With hybrid DFT (HSE06), we obtain for the (1 0 0) face of double perovskite Sr₂CuOsO₆ (5.3 Å thick) a magnetic moment of 0.10 μB per atom.
With hybrid DFT (HSE06), we obtain for the (1 1 0) face of Fe₃Co₂ in P4/mmm (4.0 Å thick) a magnetic moment of 2.66 μB per atom.